[r²SCAN ΔSCF] melt-quenched amorphous InGaZnO4 (quench rate 3 K/ps), In atom (with a share of the trapped electrons; neighbours O at 2.16, 2.26 and 2.43 Å; nearest metal Zn at 2.92 Å; 3.52 Å from the defect) at interstitial H (charge -1; as a hydroxyl; nearest metals Ga at 2.4 Å, In at 2.7 Å, Ga at 2.7 Å, In at 2.9 Å and Ga at 3.2 Å) (remark: not checked against measurements; a learned potential made the glass; it may ionize in a larger cell; metals trap two of the electrons, and in HSE06 such forms are almost never as stable as charge +1; without the cell's charged background, about 0.2 eV higher per unit of positive charge): In 3d XPS binding energy shift vs. the mean over In atoms in the defect-free film = -0.47 eV